Computed values

According to rev-vdW-DF2, ferromagnetic Co(0001) with one Co atom at a depth of 1.9 Å replaced by Ir has a height of Ir above the clean surface's top atoms of -1.91 Å, a displacement of Ir from the lattice site of 0.03 Å, a distance from Ir to the nearest Co of 2.48 Å, a Bader charge of Ir of -0.57 e, a change in the slab's magnetic moment of -0.9 μB and a largest displacement of a host atom of 0.10 Å.